First-principles data

## PtNiSi2, (010) film, about 12 Å thick (on the ordered crystal's own axes), with Ir for the outermost Pt
PBE results
near-Fermi-level density of states (DOS, window half-width ≈ 0.2 eV): 0.360 states/eV per atom

## EuGe2-type BaSi$_2$(11$\bar{2}$0) surface, 6.1 Å thin film
r2SCAN results
near-Fermi-level density of states (DOS, window half-width ≈ 0.2 eV): 0.522 states/eV per atom

## CuRuTiHf(110) surface in P4mm, 6.6 Å thin film
PBEsol results
near-Fermi-level density of states (DOS, window half-width ≈ 0.2 eV): 0.886 states/eV per atom

## ReHfSi(10$\bar{1}$0) surface in P$\bar{6}$2m, 6.0 Å thin film
r2SCAN results
near-Fermi-level density of states (DOS, window half-width ≈ 0.2 eV): 0.579 states/eV per atom

## ReMoSe$_4$ in Cm, freestanding sheet, 3 ML
r2SCAN results
near-Fermi-level density of states (DOS, window half-width ≈ 0.2 eV): 0.397 states/eV per atom

## NiRu, slab cut parallel to the (110) plane, approximately 9 Å thick, {100} in cubic notation, with aluminum replacing the outermost ruthenium
revPBE results
near-Fermi-level density of states (DOS, window half-width ≈ 0.2 eV): 1.027 states/eV per atom

## NbTaN in P4/nmm
PBEsol results
near-Fermi-level density of states (DOS, window half-width ≈ 0.2 eV): 0.545 states/eV per atom
VRH shear modulus G: 121.9 GPa
polycrystalline Young's modulus (Hill): 318.9 GPa
single-crystal elastic constant C11: 467.3 GPa
single-crystal elastic constant C12: 185.3 GPa
single-crystal elastic constant C13: 189.0 GPa

## IrRu(11$\bar{2}$0) surface in P$\bar{6}$m2, 9.5 Å thin film
PBE results
remark: doubtful
near-Fermi-level density of states (DOS, window half-width ≈ 0.2 eV): 1.340 states/eV per atom